First-principles data

O on C's site next to Ti on Si's site in 4H-SiC (P63mc) (4H polytype, charge +1, spin 1/2, on the hexagonal site of C and the quasi-cubic site of Si, about Cs symmetry, nucleus: C with 3 Si at 1.85 to 1.86 Å and 1 Ti at 2.14 Å, 2.14 Å from the atom with the most spin) was studied in HSE06 hybrid DFT, where its A_iso(¹³C) equals -16.5 MHz, its ¹³C anisotropic hyperfine parameter b (A∥ = a + 2b) equals -0.83 MHz, its ∫(ρ↑ − ρ↓) dV over the atom's Voronoi cell equals 0.012 electrons, its s-orbital spin population in the atom's PAW sphere equals -0.003 electrons and its Np↑ − Np↓ in the atom's PAW sphere equals -0.009 electrons.
Within PBEsol on HSE06 geometries, S on C's site in C (Fd-3m) (charge +1, spin 1/2, about C3v symmetry, nucleus: C with 4 C at 1.53 to 1.56 Å, 2.45 Å from the atom with the most spin, mean of 3 alike) is found to have an A_iso(¹³C) of 40.5 MHz, a ¹³C anisotropic hyperfine parameter b (A∥ = a + 2b) of 0.99 MHz and a ∫(ρ↑ − ρ↓) dV over the atom's Voronoi cell of 0.027 electrons.